Simulation summary

Q: What does r2SCAN+rVV10 give for GaMg2AgSe4 (I-42m, no. 121)?
A: The E_form is -0.98 eV atom⁻¹.

Task: estimate the r2SCAN+rVV10 result for NaV2Mo2O12As (P-1, no. 2).
Answer: E_form -2.16 eV atom⁻¹